DFT results

Task: estimate the r²SCAN+rVV10 result for pseudomorphic V on Os(0001).
Answer: ε2 (ε1 ≥ ε2, tensile positive), principal misfit strain vs its own bcc (110) -8.2 %, ε_max, principal misfit strain referenced to the film's own bcc (110) (tensile positive) 12.4 % and ε∥ relative to fcc (111) at the same atomic volume (+ tensile, − compressive) 3.0 %

Q: What does r²SCAN+rVV10 give for pseudomorphic Fe on graphene?
A: The ε2 (ε1 ≥ ε2, tensile positive), principal misfit strain vs its own bcc (110) is -14.0 %, the ε_max, principal misfit strain referenced to the film's own bcc (110) (tensile positive) is 5.3 % and the ε∥ relative to fcc (111) at the same atomic volume (+ tensile, − compressive) is -3.5 %.

Task: estimate the r²SCAN+rVV10 result for a pseudomorphic Rh overlayer on Mo(110).
Answer: lower principal misfit strain (positive if stretched) (against its own fcc (111)) -4.2 %, higher principal misfit strain (positive if stretched) (against its own fcc (111)) 17.3 % and lattice mismatch strain of the film against bcc (110) at the same volume per atom (positive if the film is stretched) 4.5 %

Q: What does r²SCAN+rVV10 give for pseudomorphic V on monolayer h-BN?
A: The ε2 (ε1 ≥ ε2, tensile positive), principal misfit strain vs its own bcc (110) is -16.0 %, the ε_max, principal misfit strain referenced to the film's own bcc (110) (tensile positive) is 2.9 % and the ε∥ relative to fcc (111) at the same atomic volume (+ tensile, − compressive) is -5.7 %.

Q: What does r²SCAN+rVV10 give for a pseudomorphic Ta overlayer on Ru(0001)?
A: The ε2 (ε1 ≥ ε2, tensile positive), principal misfit strain vs its own bcc (110) is -18.1 %, the ε_max, principal misfit strain referenced to the film's own bcc (110) (tensile positive) is 0.3 % and the ε∥ relative to fcc (111) at the same atomic volume (+ tensile, − compressive) is -8.1 %.

Task: estimate the r²SCAN+rVV10 result for a pseudomorphic W overlayer on Re(0001).
Answer: ε2 (ε1 ≥ ε2, tensile positive), principal misfit strain vs its own bcc (110) -13.0 %, ε_max, principal misfit strain referenced to the film's own bcc (110) (tensile positive) 6.6 % and ε∥ relative to fcc (111) at the same atomic volume (+ tensile, − compressive) -2.3 %

Task: estimate the r²SCAN+rVV10 result for a pseudomorphic Fe overlayer on Ti(0001).
Answer: ε2 (ε1 ≥ ε2, tensile positive), principal misfit strain vs its own bcc (110) 2.6 %, ε_max, principal misfit strain referenced to the film's own bcc (110) (tensile positive) 25.6 % and ε∥ relative to fcc (111) at the same atomic volume (+ tensile, − compressive) 15.1 %

Task: estimate the r²SCAN+rVV10 result for a pseudomorphic Ir overlayer on Mo(110).
Answer: lower principal misfit strain (positive if stretched) (against its own fcc (111)) -5.3 %, higher principal misfit strain (positive if stretched) (against its own fcc (111)) 15.9 % and lattice mismatch strain of the film against bcc (110) at the same volume per atom (positive if the film is stretched) 3.3 %

Task: estimate the r²SCAN+rVV10 result for a pseudomorphic Ta overlayer on Ir(111).
Answer: ε2 (ε1 ≥ ε2, tensile positive), principal misfit strain vs its own bcc (110) -17.7 %, ε_max, principal misfit strain referenced to the film's own bcc (110) (tensile positive) 0.8 % and ε∥ relative to fcc (111) at the same atomic volume (+ tensile, − compressive) -7.6 %

Task: estimate the r²SCAN+rVV10 result for a pseudomorphic Ta overlayer on Re(0001).
Answer: ε2 (ε1 ≥ ε2, tensile positive), principal misfit strain vs its own bcc (110) -16.5 %, ε_max, principal misfit strain referenced to the film's own bcc (110) (tensile positive) 2.3 % and ε∥ relative to fcc (111) at the same atomic volume (+ tensile, − compressive) -6.2 %

Task: estimate the r²SCAN+rVV10 result for a pseudomorphic Nb overlayer on Rh(111).
Answer: ε2 (ε1 ≥ ε2, tensile positive), principal misfit strain vs its own bcc (110) -18.7 %, ε_max, principal misfit strain referenced to the film's own bcc (110) (tensile positive) -0.4 % and ε∥ relative to fcc (111) at the same atomic volume (+ tensile, − compressive) -8.7 %

Q: What does r²SCAN+rVV10 give for a pseudomorphic Au overlayer on Ta(110)?
A: The lower principal misfit strain (positive if stretched) (against its own fcc (111)) is -7.2 %, the higher principal misfit strain (positive if stretched) (against its own fcc (111)) is 13.6 % and the lattice mismatch strain of the film against bcc (110) at the same volume per atom (positive if the film is stretched) is 1.2 %.

Q: What does r²SCAN+rVV10 give for a pseudomorphic Fe overlayer on Zn(0001)?
A: The ε2 (ε1 ≥ ε2, tensile positive), principal misfit strain vs its own bcc (110) is -9.1 %, the ε_max, principal misfit strain referenced to the film's own bcc (110) (tensile positive) is 11.3 % and the ε∥ relative to fcc (111) at the same atomic volume (+ tensile, − compressive) is 2.0 %.

Q: What does r²SCAN+rVV10 give for a pseudomorphic Mo overlayer on Mg(0001)?
A: The ε2 (ε1 ≥ ε2, tensile positive), principal misfit strain vs its own bcc (110) is 1.1 %, the ε_max, principal misfit strain referenced to the film's own bcc (110) (tensile positive) is 23.8 % and the ε∥ relative to fcc (111) at the same atomic volume (+ tensile, − compressive) is 13.4 %.

Task: estimate the r²SCAN+rVV10 result for a pseudomorphic V overlayer on Mg(0001).
Answer: ε2 (ε1 ≥ ε2, tensile positive), principal misfit strain vs its own bcc (110) 6.8 %, ε_max, principal misfit strain referenced to the film's own bcc (110) (tensile positive) 30.8 % and ε∥ relative to fcc (111) at the same atomic volume (+ tensile, − compressive) 19.9 %

Task: estimate the r²SCAN+rVV10 result for a pseudomorphic Ir overlayer on W(110).
Answer: lower principal misfit strain (positive if stretched) (against its own fcc (111)) -4.8 %, higher principal misfit strain (positive if stretched) (against its own fcc (111)) 16.6 % and lattice mismatch strain of the film against bcc (110) at the same volume per atom (positive if the film is stretched) 3.9 %

Q: What does r²SCAN+rVV10 give for pseudomorphic Al on Mo(110)?
A: The lower principal misfit strain (positive if stretched) (against its own fcc (111)) is -9.0 %, the higher principal misfit strain (positive if stretched) (against its own fcc (111)) is 11.4 % and the lattice mismatch strain of the film against bcc (110) at the same volume per atom (positive if the film is stretched) is -0.7 %.

Q: What does r²SCAN+rVV10 give for a pseudomorphic Os overlayer on W(110)?
A: The lower principal misfit strain (positive if stretched) (against its own hcp (0001)) is -5.5 %, the higher principal misfit strain (positive if stretched) (against its own hcp (0001)) is 15.8 % and the lattice mismatch strain of the film against bcc (110) at the same volume per atom (positive if the film is stretched) is 4.3 %.

Q: What does r²SCAN+rVV10 give for pseudomorphic W on Au(111)?
A: The ε2 (ε1 ≥ ε2, tensile positive), principal misfit strain vs its own bcc (110) is -8.3 %, the ε_max, principal misfit strain referenced to the film's own bcc (110) (tensile positive) is 12.3 % and the ε∥ relative to fcc (111) at the same atomic volume (+ tensile, − compressive) is 2.9 %.

Task: estimate the r²SCAN+rVV10 result for a pseudomorphic Nb overlayer on Pd(111).
Answer: ε2 (ε1 ≥ ε2, tensile positive), principal misfit strain vs its own bcc (110) -16.5 %, ε_max, principal misfit strain referenced to the film's own bcc (110) (tensile positive) 2.3 % and ε∥ relative to fcc (111) at the same atomic volume (+ tensile, − compressive) -6.3 %